DFT results

formula  case  theory  remark  result
SiBrN(CH$_3$)$_2$ on the Si-terminated C49-TiSi$_2$(021) surface (a < c < b)  -  rev-vdW-DF2  -  shortest adsorbate-to-substrate N–Si bond distance 2.00 Å; shortest silicon-silicon bond from adsorbate to surface 2.37 Å; shortest adsorbate-to-substrate Si–Ti bond distance 2.52 Å; longest C-N bond length in the adsorbate 1.49 Å; N–Si bond length in the adsorbate 1.89 Å; Si–Br bond length in the adsorbate 2.28 Å
HNMe2 adsorbed on amorphous Si3N4 with 4.3 F and 4.3 NH per nm²  coverage 0.86 per nm², intact  r2SCAN+rVV10  one small patch, and a learned potential made the glass; the surface is metastable, as it has a lower form  shortest N(adsorbate)-Si(surface) bond length 2.05 Å; shortest H···N hydrogen-bond distance in N-H···N, adsorbate as donor 2.04 Å; largest C-N bond length change upon adsorption 0.025 Å; largest C-H bond length change upon adsorption -0.014 Å; largest N-H bond length change upon adsorption 0.013 Å
NH$_2$ adsorbed on a silicon-terminated NbSi$_2$(10$\bar{1}$2) slab precovered with 5.9 nitrogen atoms per nm²  1.53 nm² cell  rev-vdW-DF2  the surface itself rearranges; the layer has a lower arrangement that the search missed  shortest adsorbate-to-substrate N–Si bond distance 1.78 Å; shortest adsorbate-to-substrate N–Nb bond distance 2.38 Å; N–H bond length in the adsorbate 1.02 Å